| compound | space group | method | remark | result |
|---|---|---|---|---|
| SrZnCdF6 | P312, no. 149 | GGA-PBEsol | - | shear modulus (Hill average) 22.26 GPa; Young's modulus (Hill average) 60.12 GPa; highest zone-centre vibration of the computed cell 420.8 cm⁻¹; energy of mixing from SrZn2F6 and SrCd2F6 in the P-31m structure 5.848 meV/atom; Poisson's ratio (Hill average) 0.350; longitudinal speed of sound in a polycrystal 4.591 km/s |
| LiInO2 | R-3m | MACE-MPA-0+D3(BJ) (machine-learned potential) | - | shear modulus (Hill average) 51.65 GPa; Young's modulus (Hill average) 132.9 GPa; elastic constant C11 230.8 GPa; elastic constant C12 85.75 GPa; elastic constant C13 44.19 GPa; elastic constant C33 154.3 GPa |
| Y2Pd4SnSi3 | Amm2, no. 38 | PET-OMat-S (machine-learned potential) | - | shear modulus (Hill average) 34.22 GPa; Young's modulus (Hill average) 93.37 GPa; Poisson's ratio (Hill average) 0.364; longitudinal speed of sound in a polycrystal 4.701 km/s; transverse speed of sound in a polycrystal 2.174 km/s; elastic Debye temperature 275.7 K |
| Cd2Zn2SeTe3 | P3m1 | Stillinger-Weber (force field) | - | shear modulus (Hill average) 21.84 GPa; Young's modulus (Hill average) 57.25 GPa; elastic constant C11 79.83 GPa; elastic constant C12 37.10 GPa; elastic constant C13 33.38 GPa; elastic constant C33 86.39 GPa |
| CsRbK2Au2Bi2 | Pm, no. 6 | MACE-MPA-0+D3(BJ) (machine-learned potential) | - | shear modulus (Hill average) 6.56 GPa; Young's modulus (Hill average) 17.57 GPa; highest zone-centre vibration of the computed cell 151.3 cm⁻¹; energy of mixing from CsK3Au2Bi2 and CsRb3Au2Bi2 in the Pm structure 3.544 meV/atom; Poisson's ratio (Hill average) 0.340; longitudinal speed of sound in a polycrystal 2.096 km/s |
| Cu2PtNi | Pmmm, no. 47 | PET-OMAD-S (machine-learned potential) | - | shear modulus (Hill average) 60.15 GPa; Young's modulus (Hill average) 163.4 GPa; Poisson's ratio (Hill average) 0.358; longitudinal speed of sound in a polycrystal 4.569 km/s; transverse speed of sound in a polycrystal 2.146 km/s; elastic Debye temperature 313.2 K |
| Ca2AgSb | Fm-3m, no. 225 | PET-MAD-S 1.6 (machine-learned potential) | - | shear modulus (Hill average) 22.12 GPa; Young's modulus (Hill average) 56.10 GPa; elastic constant C11 73.16 GPa; elastic constant C12 23.96 GPa; elastic constant C44 20.60 GPa; Poisson's ratio (Hill average) 0.268 |
| BaP4 | P21/c, no. 14 | PET-OMAD-S (machine-learned potential) | doubtful: it relaxed to a cell whose proportions differ from the given one's by over 8% | shear modulus (Hill average) 15.85 GPa; Young's modulus (Hill average) 41.51 GPa; Poisson's ratio (Hill average) 0.309; longitudinal speed of sound in a polycrystal 4.186 km/s; transverse speed of sound in a polycrystal 2.200 km/s; elastic Debye temperature 245.7 K |
| Ag2CuSbSe4 | I-42m | PET-OMat-S (machine-learned potential) | - | shear modulus (Hill average) 13.19 GPa; Young's modulus (Hill average) 36.41 GPa; elastic constant C11 60.77 GPa; elastic constant C12 41.62 GPa; elastic constant C13 47.23 GPa; elastic constant C33 62.75 GPa |
| CsLiBr2 | P4/mmm | GGA-PBEsol | - | shear modulus (Hill average) 6.95 GPa; Young's modulus (Hill average) 18.13 GPa; highest zone-centre vibration of the computed cell 132.9 cm⁻¹; Poisson's ratio (Hill average) 0.305; longitudinal speed of sound in a polycrystal 2.740 km/s; transverse speed of sound in a polycrystal 1.452 km/s |
| CuInSn | F-43m, no. 216 | PET-OMat-S (machine-learned potential) | - | shear modulus (Hill average) 18.84 GPa; Young's modulus (Hill average) 51.35 GPa; elastic constant C11 93.93 GPa; elastic constant C12 46.83 GPa; elastic constant C44 16.22 GPa; Poisson's ratio (Hill average) 0.363 |
| Ba2ZnO2Cl2 | C2/m, no. 12 | GGA-PBEsol | - | shear modulus (Hill average) 18.35 GPa; Young's modulus (Hill average) 47.84 GPa; Poisson's ratio (Hill average) 0.303; longitudinal speed of sound in a polycrystal 3.729 km/s; transverse speed of sound in a polycrystal 1.980 km/s; elastic Debye temperature 233.5 K |
| Hf2TiS3 | P-62c | PET-OMAD-S (machine-learned potential) | - | shear modulus (Hill average) 102.2 GPa; Young's modulus (Hill average) 250.0 GPa; highest zone-centre vibration of the computed cell 381.7 cm⁻¹; energy of mixing from TiS and HfS in the P-6m2 structure 21.75 meV/atom; Poisson's ratio (Hill average) 0.223; longitudinal speed of sound in a polycrystal 5.748 km/s |
| Au3TaSe2Te2 | Cmm2, no. 35 | PET-MAD-S 1.6 (machine-learned potential) | - | shear modulus (Hill average) 22.25 GPa; Young's modulus (Hill average) 57.11 GPa; Poisson's ratio (Hill average) 0.283; longitudinal speed of sound in a polycrystal 2.931 km/s; transverse speed of sound in a polycrystal 1.612 km/s; elastic Debye temperature 174.7 K |
| Nb3Ru | Pm-3n, no. 223 | GGA-PBEsol | - | shear modulus (Hill average) 78.14 GPa; Young's modulus (Hill average) 210.2 GPa; elastic constant C11 394.4 GPa; elastic constant C12 142.0 GPa; elastic constant C44 56.10 GPa; highest zone-centre vibration of the computed cell 304.9 cm⁻¹ |
| Y2ZnGa | Amm2 | PET-MAD-S 1.6 (machine-learned potential) | - | shear modulus (Hill average) 24.09 GPa; Young's modulus (Hill average) 63.51 GPa; Poisson's ratio (Hill average) 0.318; longitudinal speed of sound in a polycrystal 4.074 km/s; transverse speed of sound in a polycrystal 2.103 km/s; elastic Debye temperature 243.5 K |
| Al4NP2As | Pmm2 | GFN1-xTB (tight binding) | - | shear modulus (Hill average) 31.83 GPa; Young's modulus (Hill average) 83.41 GPa; Poisson's ratio (Hill average) 0.310; Vickers hardness (empirical estimate) 4.806 GPa; longitudinal speed of sound in a polycrystal 6.378 km/s; transverse speed of sound in a polycrystal 3.346 km/s |
| CaSn2 | P-3m1 | r²SCAN | - | shear modulus (Hill average) 21.41 GPa; Young's modulus (Hill average) 54.67 GPa; elastic constant C11 83.79 GPa; elastic constant C12 32.32 GPa; elastic constant C13 25.78 GPa; elastic constant C33 48.06 GPa |
| MoNi3Zn2 | P4/mmm, no. 123 | PET-OMat-S (machine-learned potential) | - | shear modulus (Hill average) 73.98 GPa; Young's modulus (Hill average) 193.9 GPa; elastic constant C11 287.0 GPa; elastic constant C12 93.18 GPa; elastic constant C13 144.2 GPa; elastic constant C33 202.8 GPa |
| Pb4CdTe5 | R-3m, no. 166 | PET-OMAD-S (machine-learned potential) | - | shear modulus (Hill average) 16.10 GPa; Young's modulus (Hill average) 42.89 GPa; elastic constant C11 61.16 GPa; elastic constant C12 32.23 GPa; elastic constant C13 35.35 GPa; elastic constant C33 55.10 GPa |
| YGa6AlN8 | P-42m | GFN1-xTB (tight binding) | - | shear modulus (Hill average) 37.75 GPa; Young's modulus (Hill average) 100.7 GPa; elastic constant C11 140.1 GPa; elastic constant C12 78.69 GPa; elastic constant C13 80.87 GPa; elastic constant C33 150.9 GPa |
| AuInS2 | R-3m, no. 166 | LDA | - | shear modulus (Hill average) 14.90 GPa; Young's modulus (Hill average) 41.84 GPa; elastic constant C11 80.73 GPa; elastic constant C12 40.34 GPa; elastic constant C13 63.14 GPa |
| Sn4Pb | I4/m, no. 87 | PET-OMat-S (machine-learned potential) | - | shear modulus (Hill average) 5.17 GPa; Young's modulus (Hill average) 14.88 GPa; elastic constant C11 48.78 GPa; elastic constant C12 36.71 GPa; elastic constant C13 38.33 GPa; elastic constant C33 42.82 GPa |
| Rh6Al2B | Fm-3m | PET-MAD-S 1.6 (machine-learned potential) | - | shear modulus (Hill average) 99.15 GPa; Young's modulus (Hill average) 259.9 GPa; elastic constant C11 335.9 GPa; elastic constant C12 175.3 GPa; elastic constant C44 114.2 GPa; Poisson's ratio (Hill average) 0.311 |